crystal & symmetry & functional & reflectance dip wavelength [nm] & reflectance R(λ_dip) [%] \\
\hline
Th2B2C3 & Pnnm, orthorhombic & r²SCAN & 660 & 38 \\
Ca3CuGa3Si2 & P-62m & r²SCAN & 720 & 51 \\
SrCaZn2 & P4/mmm & r²SCAN & 670 & 52 \\
Ag5AuSn2 & Pbam & r²SCAN & 490 & 63 \\
AuCu3-type UIr3 & - & r²SCAN & 450 & 50 \\
Y3GaC & Imma, orthorhombic & r²SCAN & 530 & 41 \\
YSi & Pnma & r²SCAN & 610 & 41 \\
Sc4Co3Cu & P4/mmm, tetragonal & r²SCAN & 550 & 43 \\
YMgPt6 & P4/mmm, tetragonal & r²SCAN & 630 & 50 \\
La2Co3Sn & R-3m & r²SCAN & 670 & 50 \\
NbCoRhGa & F-43m, cubic & r²SCAN & 720 & 51 \\
YbHg3 & P6_3/mmc, hexagonal & r²SCAN & 650 & 65 \\
Ca2ScZn3 & Cmmm, orthorhombic & r²SCAN & 550 & 46 \\
BiSn3Te4 & R-3m, rhombohedral & r2SCAN+rVV10 & 520 & 72 \\
YPdAsO & P4/nmm, tetragonal & r²SCAN & 660 & 12 \\
BaAgSi2 & Cmcm, orthorhombic & r²SCAN & 500 & 39 \\
Ta2NiAl3 & R-3m, rhombohedral & r²SCAN & 530 & 46 \\
CaNb2Ga4 & I4/mmm, tetragonal & r²SCAN & 460 & 43 \\
NaCl-type holmium polonide & - & r2SCAN+rVV10 & 510 & 14 \\
cubic SrRuO3 & Pm-3m & r²SCAN & 690 & 2 \\
CrPd3H & Pm-3m & r²SCAN & 450 & 42 \\
La4Zn3Si & P4/mmm, tetragonal & r²SCAN & 700 & 57 \\
Zn7Ga2 & P-31m, trigonal & r²SCAN & 490 & 77 \\
La4Bi3As & Cmmm, orthorhombic & r2SCAN+rVV10 & 610 & 33 \\
Li8CdGa2 & R-3m, rhombohedral & r²SCAN & 440 & 19 \\
CsTl2Br4 & Cmcm, orthorhombic & r2SCAN+rVV10 & 450 & 8 \\
CaLa4Y3Te8 & R-3m, rhombohedral & r2SCAN+rVV10 & 500 & 10 \\
CuMg2GeSe4 & I-42m & r2SCAN+rVV10 & 690 & 17 \\
ScTiPd4Al2 & P4/mmm, tetragonal & r²SCAN & 420 & 35 \\
Mg4BiSbN & Cmcm, orthorhombic & r²SCAN & 720 & 18 \\
MgTa2Co2 & P4/mbm, tetragonal & r²SCAN & 520 & 52 \\
RhIn4 & P4/mmm & r²SCAN & 530 & 55 \\